CuV2O6 (space group P-1) by r²SCAN+U -> density 3.93 g/cm³, decomposition energy (negative if stable) -12 meV per atom